{"compound": "ordered Mg₀.₂₅Zn₀.₇₅Se₀.₅Te₀.₅", "space_group": "P3m1, no. 156", "system": "at 2 GPa", "method": "r2SCAN", "computed E_g [eV]": 1.37}
{"compound": "AlAs", "system": "+1% biaxial strain in the (111) plane", "experimental value": "unstrained AlAs (F-43m): refractive index 2.95 (at 850 nm); unstrained AlAs (zincblende, F-43m): electronic permittivity 8.16", "method": "PBEsol+D4", "lowest optical phonon frequency at Γ (imaginary shown as negative) [cm^-1]": 353.1, "average ε_∞": 9.508, "direction-averaged n(0)": 3.083, "signed birefringence (n_ε − n_ω)": -0.021}
{"compound": "NaK2OCl", "space_group": "P4/mbm", "method": "PBEsol", "remark": "without LO-TO splitting", "highest phonon wavenumber at q = 0 (without LO–TO splitting) [cm^-1]": 440}
{"compound": "AsBaCoO₆", "space_group": "P312, no. 149", "method": "MACE-MPA-0+D3(BJ) (machine-learned potential)", "remark": "without LO-TO splitting", "highest phonon wavenumber at q = 0 (without LO–TO splitting) [cm^-1]": 575}
{"compound": "Ag2NiGeS4", "space_group": "I-4", "method": "HSE06", "largest atomic spin magnetic moment [μB]": 1.319}
{"compound": "rock-salt GaP", "experimental value": "GaP (F-43m): formation enthalpy -24 kcal/mol (298 K)", "method": "RPA@r2SCAN", "enthalpy of formation [eV atom⁻¹]": -0.04}
{"compound": "K₄O₆SSe", "space_group": "P3m1, no. 156", "method": "PBEsol", "m_e* [m0]": 1.87}
{"compound": "GaO₃V", "space_group": "R3̄, no. 148", "method": "MS-B86bl", "computed E_g [eV]": 0.30}
{"compound": "SrRuNiSi2", "space_group": "I-4m2", "method": "AM05", "average volume per atom [Å³ per atom]": 16.8}
{"compound": "CsI₄K₂Tl", "space_group": "P2/m, no. 10", "method": "PBEsol", "remark": "without LO-TO splitting", "highest phonon wavenumber at q = 0 (without LO–TO splitting) [cm^-1]": 117}
{"compound": "ordered In₂S₂Te₀.₅Se₀.₅", "space_group": "Imm2, no. 44", "method": "HISS", "computed E_g [eV]": 2.79}
{"compound": "MgPt₆Sn", "space_group": "P4/mmm, no. 123", "system": "on the lattice of MgPt6Al", "method": "PBEsol", "DOS near E_F (about ±0.2 eV) [states/eV per atom]": 0.634}
{"compound": "K2NiF4-type Rb2MgF4", "space_group": "I4/mmm", "system": "+3% uniaxial strain along [100]", "method": "PBEsol", "computed E_g [eV]": 6.33}
{"compound": "L12 AgCu₃", "method": "HSE06", "remark": "without LO-TO splitting", "highest phonon wavenumber at q = 0 (without LO–TO splitting) [cm^-1]": 208}
{"compound": "Pt₂S₄Se₂Sn", "space_group": "P3m1, no. 156", "method": "HSE06+D3(BJ)", "enthalpy of formation [eV atom⁻¹]": -0.50}
{"compound": "MoRhTa₆", "space_group": "Cmmm, no. 65", "system": "on the lattice of V6MoRh", "method": "r2SCAN", "electron-phonon coupling constant λ": 0.245, "electron mean free path λ (300 K) [nm]": 16.29}
{"compound": "ordered ScIn₀.₅Ga₀.₅O₃", "space_group": "P3̄m1, no. 164", "method": "r2SCAN+D3(BJ)", "hole effective mass (harmonic mean over directions) [m0]": 0.802}
{"compound": "AsMgZr₃", "space_group": "Pm3̄m, no. 221", "method": "HSE06", "lowest optical phonon frequency at Γ (imaginary shown as negative) [cm^-1]": -69.88}
{"compound": "PdSi₂Y₃Zn₃", "space_group": "P6̄2m, no. 189", "method": "PBEsol", "DOS near E_F (about ±0.2 eV) [states/eV per atom]": 0.446, "modulus of rigidity (Hill average) [GPa]": 49.41, "VRH-averaged elastic modulus E [GPa]": 126.3, "c11 [GPa]": 144.2, "c12 [GPa]": 38.98, "c13 [GPa]": 92.61}
{"compound": "As₄Ga₂In₅P₃", "space_group": "R3m, no. 160", "method": "PBEsol", "modulus of rigidity (Hill average) [GPa]": 30.87, "VRH-averaged elastic modulus E [GPa]": 79.48, "c11 [GPa]": 106.3, "c12 [GPa]": 41.06, "c13 [GPa]": 35.64, "c33 [GPa]": 123.2}
{"compound": "BaSrLa4Cd2O10", "space_group": "I422", "method": "SevenNet-l3i5+D3(BJ) (machine-learned potential)", "modulus of rigidity (Hill average) [GPa]": 20.83, "VRH-averaged elastic modulus E [GPa]": 58.06, "c11 [GPa]": 142.1, "c12 [GPa]": 62.45, "c13 [GPa]": 53.69, "c33 [GPa]": 197.5}
{"compound": "Sc2NbAlC", "space_group": "P4/mmm", "method": "HSE06", "remark": "doubtful: it includes the strain energy of another functional's geometry", "enthalpy of formation [eV atom⁻¹]": -0.57}
{"compound": "ordered CsZnAs₀.₅P₀.₅", "space_group": "C2/m, no. 12", "method": "PBEsol", "polycrystalline longitudinal elastic wave velocity v_l [km s⁻¹]": 3.731, "aggregate shear-wave velocity V_S [km s⁻¹]": 2.223, "Debye temperature from elastic wave velocities [K]": 239.7}
{"compound": "As₂CrHf", "space_group": "P3̄m1, no. 164", "system": "-1% biaxial strain in the (0001) plane", "method": "PET-OMat-S (machine-learned potential)", "largest normal-mode wavenumber at the simulation cell's Brillouin-zone center [cm^-1]": 237.1, "E(ε) − E(0) [meV per atom]": 1.878, "mean in-plane normal stress in the tension-positive convention [GPa]": -1.393}